Calculated properties

Li4CuNI2 in Immm was studied in PBEsol (remark: doubtful), where its static dielectric constant equals 9.1. Ca2AgGa in Fm-3m was studied in PBEsol, where its bulk modulus equals 43 GPa.